Calculated properties

When the reaction Zr* + 4 F* + 4 NH3(g) → Zr vacancy + Zr(NH2)4(g) + 4 HF(g) at a top Zr atom (originally bonded to 6 F) on (100) crystal plane of beta-phase ZrF4, as a surface (1.54 nm² slab cell) is calculated with HSE06-D3(BJ)//r2SCAN+rVV10 (remark: r2SCAN+rVV10 missed its lab check on which materials etch), the overall reaction energy per removed atom is 8.07 eV. When the etch reaction InF3(s) + CH3OH(g) → InF2(OCH3)(g) + HF(g) of InF3 (bulk) in R-3c is calculated with ωB97M-V//r2SCAN+rVV10 (remark: only r2SCAN+rVV10 has a lab check's verdict), the overall reaction energy per removed atom is 3.81 eV. When the reaction Al* + 3 F* + 2 Hhfac(g) → Al vacancy + AlF(hfac)2(g) + 2 HF(g) at a top Al atom (originally bonded to 5 F) on amorphous AlF3 model (1.39 nm² slab cell) is calculated with ωB97M-V//r2SCAN+rVV10 (remark: r2SCAN+rVV10 missed its lab check on which materials etch; one site of one small amorphous model), the overall reaction energy per removed atom is 3.12 eV. When the reaction Hf* + 4 F* + 2 H2(g) → Hf vacancy + HfH2F2(g) + 2 HF(g) at a top Hf atom (originally bonded to 6 F) on amorphous HfF4 model (1.39 nm² slab cell) is calculated with RPBE//r2SCAN+rVV10 (remark: r2SCAN+rVV10 missed its lab check on which materials etch; one site of one small amorphous model), the overall reaction energy per removed atom is 4.88 eV. We ran r2SCAN+rVV10 on the reaction Hf* + 4 F* + 4 HCl(g) → Hf vacancy + HfCl4(g) + 4 HF(g) at a top Hf atom (originally bonded to 6 F) on (100) HfF4 (1.52 nm² slab cell) (remark: this method missed its lab check on which materials etch) and found that its overall reaction energy per removed atom is 4.41 eV. When the reaction Al* + 3 F* + 3 HCl(g) → Al vacancy + AlCl3(g) + 3 HF(g) at a top Al atom (originally bonded to 2 O and 2 F) on amorphous Al2O3 with 7.2×10¹⁴ F atoms/cm² (1.11 nm² slab cell) is calculated with ωB97M-V//r2SCAN+rVV10 (remark: r2SCAN+rVV10 missed its lab check on which materials etch; one patch of a glass that a learned potential made; the surface is metastable, as it has a lower form), the overall reaction energy per removed atom is 3.81 eV. When the reaction Zr* + 4 F* + 2 SiCl4(g) → Zr vacancy + ZrF2Cl2(g) + 2 SiFCl3(g) at a top Zr atom (originally bonded to already come out onto the surface, 6.4 Å from its site, and has 6 F) on fluorinated monoclinic ZrO2(-111) surface at a F coverage of 18.0 nm⁻² (reconstructed surface, 1.33 nm² cell) is calculated with HSE06-D3(BJ)//r2SCAN+rVV10 (remark: r2SCAN+rVV10 missed its lab check on which materials etch; the surface has many rebuilt forms, and lower ones may exist; the surface is metastable, as it has a lower form), the overall reaction energy per removed atom is 1.88 eV. When the reaction Ti* + 4 F* + 4 Hhfac(g) → Ti vacancy + Ti(hfac)4(g) + 4 HF(g) at a top Ti atom (originally bonded to 4 O and 2 F) on anatase TiO2(101) after fluorination to 10.3 F nm⁻² (1.16 nm² slab cell) is calculated with r2SCAN+rVV10 (remark: this method missed its lab check on which materials etch), the overall reaction energy per removed atom is 4.31 eV. When the reaction Hf* + 4 F* + 4 HBr(g) → Hf vacancy + HfBr4(g) + 4 HF(g) at a top Hf atom (originally bonded to 5 F and 1 O) on amorphous HfO2 with 6.7×10¹⁴ F atoms/cm² (1.19 nm² slab cell) is calculated with ωB97M-V//r2SCAN+rVV10 (remark: r2SCAN+rVV10 missed its lab check on which materials etch; one patch of a glass that a learned potential made; the surface is metastable, as it has a lower form), the overall reaction energy per removed atom is 5.26 eV. When the etch reaction LaF3(s) + 3 HCOOH(g) → La(HCOO)3(g) + 3 HF(g) of LaF3 (bulk) in P-3c1 is calculated with HSE06-D3(BJ)//r2SCAN+rVV10 (remark: only r2SCAN+rVV10 has a lab check's verdict), the overall reaction energy per removed atom is 4.13 eV. We ran RPBE//r2SCAN+rVV10 on the reaction Ga* + 3 F* + 3 C2H6(g) → Ga vacancy + Ga(C2H5)3(g) + 3 HF(g) at a top Ga atom (originally bonded to 3 F and 2 O) on fluorine-passivated β-Ga2O3(010) with 11.6 fluorine atoms per nm² (1.37 nm² slab cell) (remark: r2SCAN+rVV10 missed its lab check on which materials etch; the surface is metastable, as it has a lower form) and found that its overall reaction energy per removed atom is 5.37 eV. We ran ωB97M-V//r2SCAN+rVV10 on the reaction Ni* + 2 Cl* + 2 HI(g) → Ni vacancy + NiI2(g) + 2 HCl(g) at a top Ni atom (originally bonded to 5 Cl) on (10-14) NiCl2 (1.44 nm² slab cell) (remark: r2SCAN+rVV10 missed its lab check on which materials etch) and found that its overall reaction energy per removed atom is 3.10 eV. When the reaction In* + 3 F* + Sn(acac)2(g) → In vacancy + InF2(acac)(g) + SnF(acac)(g) at a top In atom (originally bonded to 3 O and 3 F) on fluorinated bixbyite In2O3(111), F areal density 3.4 × 10¹⁴ cm⁻² (1.78 nm² slab cell) is calculated with RPBE//r2SCAN+rVV10 (remark: r2SCAN+rVV10 missed its lab check on which materials etch), the overall reaction energy per removed atom is 2.69 eV. When the etch reaction CoCl2(s) + 2 C2H6(g) → Co(C2H5)2(g) + 2 HCl(g) of bulk CoCl2 in R-3m is calculated with HSE06-D3(BJ)//r2SCAN+rVV10 (remark: only r2SCAN+rVV10 has a lab check's verdict; another spin state is close in energy), the overall reaction energy per removed atom is 6.59 eV. When the etch reaction Cu(s) + 2 HCl(g) + 2 PMe3(g) → CuCl2(PMe3)2(g) + H2(g) of bulk Cu in Fm-3m is calculated with r2SCAN+rVV10, the overall reaction energy per removed atom is -1.58 eV. We ran r2SCAN+rVV10 on the reaction Ga* + 3 F* + 3 Sn(acac)2(g) → Ga(acac)3(g) + 3 SnF(acac)(g) at the added Ga atom (originally bonded to 6 F) on (01-12) GaF3 with one additional GaF3 unit (2.01 nm² slab cell) (remark: this method missed its lab check on which materials etch) and found that its overall reaction energy per removed atom is 1.03 eV. We ran r2SCAN+rVV10 on the etch reaction MgCl2(s) + Hhfac(g) → MgCl(hfac)(g) + HCl(g) of MgCl2 (bulk) in R-3m and found that its overall reaction energy per removed atom is 2.00 eV. When the etch reaction CaF2(s) + NH3(g) → CaF2(NH3)(g) of CaF2 (bulk) in Fm-3m is calculated with HSE06-D3(BJ)//r2SCAN+rVV10 (remark: only r2SCAN+rVV10 has a lab check's verdict), the overall reaction energy per removed atom is 3.61 eV. When the reaction Sc* + 3 F* + 2 Al(CH3)3(g) → Sc vacancy + ScF(CH3)2(g) + 2 AlF(CH3)2(g) at a top Sc atom (originally bonded to 6 F) on six-coordinated surface site of ScF3(100) (1.62 nm² slab cell) is calculated with RPBE//r2SCAN+rVV10 (remark: r2SCAN+rVV10 missed its lab check on which materials etch; includes a rearrangement of the surface; the vacancy's form may be peculiar to r2SCAN+rVV10), the overall reaction energy per removed atom is 5.30 eV. When the reaction Zn* + 2 F* + SiBr4(g) → Zn vacancy + ZnFBr(g) + SiFBr3(g) at a top Zn atom (originally bonded to 4 F and 1 O) on fluorinated wurtzite ZnO(10-10), with 11.9 F per nm² (1.34 nm² cell) is calculated with HSE06-D3(BJ)//r2SCAN+rVV10 (remark: r2SCAN+rVV10 missed its lab check on which materials etch; the surface is metastable, as it has a lower form), the overall reaction energy per removed atom is 1.27 eV.